BaV3O8 (C2/m), biaxial ε∥ = +2%, (001) plane by PBEsol (remark: doubtful: the average over energy may be far from the value at the Fermi level itself, and can even change the other way) -> N(E) within ~0.4 eV of EF 0.305 states/eV per atom
YSc2Hf3N6 (C2/m), biaxial ε∥ = +1%, (010) plane by PBEsol -> N(E) within ~0.4 eV of EF 0.238 states/eV per atom, elastic strain energy 3.624 meV per atom, average in-plane stress (σxx + σyy)/2 (tensile > 0) 5.029 GPa
La2Y2PtCu3 (Pmm2), Pmm2 atomic arrangement with 50% mixed pairs by r²SCAN -> N(E) within ~0.4 eV of EF 0.806 states/eV per atom, energy relative to the Pmm2 ordering with 75% unlike pairs -4.595 meV per atom
WCrPd6 (Pmm2) by PBEsol -> N(E) within ~0.4 eV of EF 0.835 states/eV per atom, maximum local spin moment 2.914 Bohr magnetons
TaVSn2Se8 (P-1) by SCAN+rVV10 -> N(E) within ~0.4 eV of EF 0.339 states/eV per atom, spin polarization near EF 26.09 %, maximum local spin moment 1.780 Bohr magnetons
TiNb3S8 (P-3m1), biaxial ε∥ = -1%, (0001) plane by LDA -> N(E) within ~0.4 eV of EF 0.496 states/eV per atom
SrLaCd2Si2 (Pmma) by WC -> N(E) within ~0.4 eV of EF 0.534 states/eV per atom
PtSn2Nb2S10 (P-3m1), 6 GPa by HSE06+D3(BJ) -> N(E) within ~0.4 eV of EF 0.198 states/eV per atom
YTiAu6 (P1), P1 atomic arrangement with 67% mixed pairs by r²SCAN -> N(E) within ~0.4 eV of EF 0.494 states/eV per atom, energy relative to the ordered Pmm2 structure 6.626 meV per atom
Ta4IrPt3Al4 (Amm2), 10 GPa by LDA -> N(E) within ~0.4 eV of EF 0.572 states/eV per atom
SrLaZn2Si2 (P-3m1) by PBEsol -> N(E) within ~0.4 eV of EF 0.402 states/eV per atom
Cd3Al2O6 (R3m) by PBEsol -> N(E) within ~0.4 eV of EF 0.189 states/eV per atom, G_Hill 22.23 GPa, Hill Young's modulus EH 63.33 GPa, elastic tensor component C11 157.9 GPa, elastic tensor component C12 120.4 GPa, elastic tensor component C13 110.5 GPa
TaNbMo12 (R-3), -0.75% biaxial strain in the (0001) plane by r²SCAN -> N(E) within ~0.4 eV of EF 0.520 states/eV per atom, elastic strain energy 2.181 meV per atom, average in-plane stress (σxx + σyy)/2 (tensile > 0) -3.036 GPa
VHfTaS6 (R-3), R-3 atomic arrangement with 0% mixed pairs by r²SCAN+D3(BJ) -> N(E) within ~0.4 eV of EF 0.415 states/eV per atom, spin polarization near EF 62.32 %, maximum local spin moment 1.583 Bohr magnetons, energy relative to the ordered R3 structure 23.44 meV per atom
Ba2Nb5O9 (P4/mmm), +2% biaxial strain in the (001) plane by r²SCAN -> N(E) within ~0.4 eV of EF 0.185 states/eV per atom, elastic strain energy 13.76 meV per atom, average in-plane stress (σxx + σyy)/2 (tensile > 0) 7.894 GPa
paramontroseite VO2 (Pnma), -2.4% biaxial strain in the (010) plane by SOGGA11 -> N(E) within ~0.4 eV of EF 0.583 states/eV per atom, spin polarization near EF 76.42 %, maximum local spin moment 0.978 Bohr magnetons
Y6P3As2Bi (C2/m), with the lattice vectors of La6P3As2Bi by r²SCAN -> N(E) within ~0.4 eV of EF 0.089 states/eV per atom
Hf2Zr2S5Te3 (Pm), -3.6% uniaxial deformation along [001] by r²SCAN+D3(BJ) -> N(E) within ~0.4 eV of EF 0.138 states/eV per atom, elastic strain energy 11.39 meV per atom, applied uniaxial stress (σ > 0 for tension) -3.863 GPa
Nb4O5 (P4_2/nmc), biaxial ε∥ = -0.8%, (110) plane by PBEsol -> N(E) within ~0.4 eV of EF 0.298 states/eV per atom, elastic strain energy 2.262 meV per atom, average in-plane stress (σxx + σyy)/2 (tensile > 0) -3.662 GPa
Sb2InSn (Cmmm) by HSE06 -> N(E) within ~0.4 eV of EF 0.457 states/eV per atom
LaSc3Co4Ge2Si2 (I4mm), -2% biaxial strain in the (001) plane by PBEsol -> N(E) within ~0.4 eV of EF 0.737 states/eV per atom, elastic strain energy 3.188 meV per atom, average in-plane stress (σxx + σyy)/2 (tensile > 0) -1.811 GPa
Sn3Pb6Si5 (R3m) by revTPSS -> N(E) within ~0.4 eV of EF 0.247 states/eV per atom
SrTi2O4 (Cmcm), on the lattice of CaTi2O4 by r²SCAN -> N(E) within ~0.4 eV of EF 0.384 states/eV per atom
SnPt3Te8 (C2/m) by optB88-vdW -> N(E) within ~0.4 eV of EF 0.389 states/eV per atom
La2CoGa8 (P4/mmm), -1% uniaxial strain along [100] by r²SCAN -> N(E) within ~0.4 eV of EF 0.377 states/eV per atom, elastic strain energy 1.044 meV per atom, applied uniaxial stress (σ > 0 for tension) -1.503 GPa
LiFeI4 (P2/m), AFM stacking of FM (100) layers by vdW-DF-cx -> N(E) within ~0.4 eV of EF 0.827 states/eV per atom
Fe5Si7 (I4mm), -3% biaxial strain in the (001) plane, other dimensions held by TASK -> N(E) within ~0.4 eV of EF 0.528 states/eV per atom, spin polarization near EF -57.49 %, maximum local spin moment 1.302 Bohr magnetons
Zr2MnCu (Immm) by LDA -> N(E) within ~0.4 eV of EF 0.923 states/eV per atom
Cr2ZrS4 (C2/m), without spin polarization by r²SCAN -> N(E) within ~0.4 eV of EF 0.788 states/eV per atom, energy difference ΔE relative to the ferromagnetically initialised solution 1223 meV per Cr atom
Cr2Ru5Rh5 (Pmmm) by PBEsol -> N(E) within ~0.4 eV of EF 1.126 states/eV per atom
MnTe2 (Fd-3m) by LDA -> N(E) within ~0.4 eV of EF 0.663 states/eV per atom, maximum local spin moment 3.094 Bohr magnetons; vs experimental value: MnTe2 (pyrite, Pa-3): ordered moment 5 μB (for Mn)
AlGa5N5As (P3m1), 6 GPa by r²SCAN+rVV10 (remark: doubtful: the k-mesh, or the interpolation on it, may be too coarse) -> N(E) within ~0.4 eV of EF 0.088 states/eV per atom